Calculated properties

tetragonal ordered In0.8Ga0.2As (I-4, tetragonal) was studied in PET-MAD-S 1.6 (machine-learned potential), where its formation energy equals -0.39 eV/atom. NbRh (Pmma) was studied in HSE06 (remark: doubtful: it includes the strain energy of another functional's geometry), where its formation energy equals -0.55 eV/atom. Within MACE-MPA-0 (machine-learned potential), rhombohedral vanadium sesquisulfide (V2S3) (R-3c, rhombohedral) is found to have a formation energy of -0.89 eV/atom. monoclinic CdK2GeSe2S2 (C2, monoclinic) was studied in SCAN (remark: doubtful: it includes the strain energy of another functional's geometry), where its formation energy equals -0.98 eV/atom.